a single Ta adatom at a square-microfacet (A-type) step on the Hf(0001) surface was studied in transition-state theory on RPBE with PBEsol's prefactor (remark: the same calculation in r2SCAN+rVV10 missed its lab check on barriers; functionals disagree on its spin; the slab's magnetism may be an artefact), where its rate per path of descending the step by a hop (25 °C) equals 2e-19 s⁻¹, its rate per path of descending the step by a hop (100 °C) equals 3.1e-13 s⁻¹, its rate per path of descending the step by a hop (250 °C) equals 3.5e-06 s⁻¹ and its rate per path of descending the step by a hop (400 °C) equals 0.028 s⁻¹.